## AgZnGaS3 (Cc), temperature: 300, bands: hse06, carriers: holes, doping: 19
perturbation theory (r2SCAN) results
optical dielectric constant (AMSET input): 6.1

## Cu₂CdGeTe₂S₂ (C2, No. 5)
perturbation theory (r2SCAN) results
optical dielectric constant (AMSET input): 11.1

## chalcopyrite-type BeSiP₂
perturbation theory (r2SCAN) results
optical dielectric constant (AMSET input): 8.7

## Ag2ZnSiTe4 (I-42m)
perturbation theory (r2SCAN) results
optical dielectric constant (AMSET input): 9.7

## Cd4BeIn2Te8 (I-4m2), temperature: 300, bands: hse06, carriers: electrons, doping: 19
perturbation theory (r2SCAN) results
optical dielectric constant (AMSET input): 8.1

## GeTe₂ (germanium ditelluride) (P2₁/c, No. 14), temperature: 900, bands: hse06, carriers: holes, doping: 19
perturbation theory (r2SCAN) results
optical dielectric constant (AMSET input): 12.6

## Zn₂Si₂AsP₃ (C2, No. 5), temperature: 600, bands: hse06, carriers: holes, doping: 19
perturbation theory (r2SCAN) results
optical dielectric constant (AMSET input): 9.8

## BaAg2SnS4 (I222)
perturbation theory (r2SCAN) results
optical dielectric constant (AMSET input): 6.1

## Cd5SeS4 (I-4), temperature: 600, bands: hse06, carriers: holes, doping: 19
perturbation theory (r2SCAN) results
optical dielectric constant (AMSET input): 5.7

## BiSbTeSe₂ (R3m, No. 160)
perturbation theory (r2SCAN) results
optical dielectric constant (AMSET input): 21.1

## Zn₂GeSiAs₄ (I4̄, No. 82)
perturbation theory (r2SCAN) results
optical dielectric constant (AMSET input): 12.1

## MgBe₂Se₃ (Cc, No. 9)
perturbation theory (r2SCAN) results
optical dielectric constant (AMSET input): 5.2